DFT results

Task: estimate the r2SCAN result for Mn4N3 in No. 129.
Answer: mean atomic volume 10 A^3/atom

Task: estimate the r2SCAN+D4 result for LaIBr in No. 160.
Answer: computed band gap 0.6 eV